Simulation summary

Calculations on the P_S defect (site 1 of 3) in a sheet of ordered ZrS1.5Se0.5 (1 in 18) with PBEsol (remark: doubtful) yield an energy of substitution of 2.48 eV.
Calculations on the Ge_Se defect (site 1 of 3) in monoclinic HfSe3 (P21/m) (1 in 24) with PET-OMat-S (machine-learned potential) (remark: doubtful: it includes the strain energy of another functional's geometry) yield an energy of substitution of 1.64 eV.
With PBEsol, we obtain for Ge substituting for As (4-fold site) in CdAs4 (P21/c) (1 in 24) an energy of substitution of 0.34 eV.
With PBEsol, we obtain for Al substituting for Mg in MgZn4S4Se (Imm2) (1 in 5) an energy of substitution of 2.13 eV.